Simulation summary

When Y8SiAs4S3 in R-3m is calculated with HISS, the density of states within about 0.4 eV of the Fermi level is 0.189 states/eV per atom. We ran r2SCAN meta-GGA on CsLiCuAgBr4 in C2 and found that its formation energy is -1.24 eV per atom.